First-principles data

N replacing O, plus added H, near the interface of an amorphous HfO$_2$ layer on amorphous In$_2$O$_3$, 0.6 Å into the a-In$_2$O$_3$ from interface 1 | HISS (remark: one site in one model; a metastable level in HSE06; the glass itself may hold the carrier; the passivant doesn't stay bonded at the defect; includes a wider rearrangement of the stack; an unsure charge correction; its depth differs with its charge; the same calculation in HSE06 missed its lab check) | +5/+4 CTL referenced to the VBM of amorphous In$_2$O$_3$: 2.40 eV | +4/+3 CTL referenced to the VBM of amorphous In$_2$O$_3$: 2.56 eV